Calculated properties

WSiGe in P3212, (0001) surface, 4.5 Å film; HSE06 hybrid DFT (remark: doubtful); work function φ: 4.61 eV
ZrTi₂N₃ in Immm, (010) facet, 6.6 Å film; DFT (PBE); average distance from each atom to its closest neighbor: 2.108 angstrom; z_max − z_min of the slab's atomic positions: 4.532 angstrom; shortest interatomic distance: 2.026 angstrom
WNb in Cmmm, (010) surface, 18.2 Å film; r2SCAN meta-GGA; work function φ: 4.68 eV
β-FeB in Pnma, (010) surface, 7.4 Å film; DFT (PBE); surface energy: 3.10 J m⁻²
antifluorite K2O in Fm-3m, (110) surface, 4.5 Å film; r2SCAN+D3(BJ)-ATM; electron affinity (EA): 1.06 eV
SiGe₅ in I4̄m2, (100) facet, 6.0 Å film, hydrogen-capped; DFT-LDA; electron affinity (EA): 2.81 eV
Y2O3 in R-3c; optB86b-vdW; calculated direct band gap: 4.605 eV [observed: Y2O3 (Ia-3): band gap = 5.7 eV]
low quartz (SiO₂), (0001) facet, 9.1 Å film; DFT (PBEsol); electron affinity (EA): 4.75 eV [observed: SiO2 (phase not stated): electron affinity = 0.9 eV]